Simulation summary

crystal; space group; system; functional; remark; result
La-Pd-Cu-Zn compound LaPdCuZn; R3m, #160; point defect V_Cu (q = 0), supercell of 32 atoms; DFT-PBEsol; -; density of states within about 0.4 eV of the Fermi level 0.612 states/eV per atom
zirconium copper silicide (ZrCu2Si2); I4/mmm, #139; (100) facet, d_slab = 5.6 Å; r²SCAN+SOC; doubtful; density of states within about 0.2 eV of the Fermi level 0.330 states/eV per atom
GaAl7P3As5; Pm; neutral As vacancy (site 4 of 5), 32-atom cell, from the pure elements; DFT-PBEsol; -; formation energy 3.87 eV
potassium zinc antimonide (KZnSb); P-6m2, #187; (11-20) facet, d_slab = 11.2 Å; HSEsol; -; electron affinity 2.81 eV